First-principles data

isolated slab with 6 metal-atom layers built from bulk ferroelectric Pca21 ZrO2 in the (001) orientation, polar axis along c, 1×2 supercell, positive face with 2 added OH⁻ and negative face with 2 added H⁺, 1 substitutional Nb on Zr and 1 substitutional N on O per 53 Å² cell, dopants in the middle layers; r2SCAN on r2SCAN+rVV10 geometries (remark: not checked against measurements); solution energy (taking up monoclinic NbON and giving off monoclinic ZrO2) 0.489 eV per Nb